DFT results

We ran r2SCAN on Li2CuSn2 (I41/amd) and found that its occupation n_3d per Cu atom is 9.8, its E_F-referenced center of mass of the occupied Cu 3d partial DOS is -3.14 eV, its occupation n_5s per Sn atom is 1.5, its E_F-referenced center of mass of the occupied Sn 5s partial DOS is -7.24 eV, its occupation n_5p per Sn atom is 3.2 and its E_F-referenced center of mass of the occupied Sn 5p partial DOS is -2.47 eV.

When TlH2I4 (P1) is calculated with r2SCAN+rVV10, the mean atomic volume is 36.1 Å³/atom.

We ran r2SCAN on Sc4OsCd3 (P4/mmm) and found that its unscreened plasma frequency is 4.20 eV, its rms Fermi velocity ⟨v_F²⟩^(1/2) is 4.47 ×10⁵ m/s, its product of resistivity and mean free path is 13.7 ×10⁻¹⁶ Ω m², its lowest free-carrier plasma energy is 4.17 eV, its maximum plasma frequency is 4.26 eV and its ρλ along the most favorable axis is 12.5 ×10⁻¹⁶ Ω m².

When Mg6PtZn (I4/mmm) is calculated with r2SCAN, the L* value is 92, the redness (a*) is 0.00, the b* (CIELAB color) is 2 and the chroma (C*_ab) is 2.

When Ti2Ga (P6_3/mmc) is calculated with r2SCAN, the C11 is 230 GPa, the C12 is 102 GPa, the C13 is 50.3 GPa, the C33 is 214 GPa and the C44 is 69.6 GPa.

When SrH4P2O6 (P-1) is calculated with r2SCAN+rVV10, the Sr-site V_zz is -5.42 ×10²¹ V/m², the η_Q(Sr) is 0.79, the Sr quadrupolar coupling magnitude is 40.0 MHz and the highest pure quadrupole resonance frequency of strontium is 6.31 MHz.

When Rb2CoPd2S4 (Fmmm) is calculated with r2SCAN+rVV10, the mean atomic volume is 23.5 Å³/atom.

When BaC2O4·H2O (C2/m) is calculated with r2SCAN, the G is 17.7 GPa, the E-modulus is 46.8 GPa, the Poisson ratio is 0.33, the ρ_calc is 3.45 g/cm3, the hydrostatic bulk modulus is 42.2 GPa and the universal anisotropy index A^U is 2.8.